Calculated properties

Crystal; Symmetry; System; Theory; Remark; Result
Sn₂Pd₂AuCuAg₂; Pm, #6; 1/1 SL; GGA-PBEsol; -; mean atomic volume 16.8 Å3/atom
tungsten disulfide; -; sheet; HSE06@PBE; doubtful: the step to a band edge, which was taken from another method's bands, may not hold here; EA 3.34 eV
TlYAuAgO₄; P6̄m2, #187; 2/2 SL; GGA-PBEsol; doubtful; density of states within about 0.4 eV of the Fermi energy 0.109 states/eV per atom
ordered Mg₀.₅Zn₀.₅S₀.₇₅Se₀.₂₅; Cm, #8; 2/2 SL; GGA-PBE; -; mean atomic volume 22.5 Å3/atom